Calculated properties

DFT (r2SCAN) run on Sb2AsTeSe (space group C2/m, no. 12) (remark: doubtful: it includes the strain energy of another functional's geometry) finished: energy of mixing from Sb2AsTe2 and Sb2AsSe2 in the C2/m structure = 15.27 meV/atom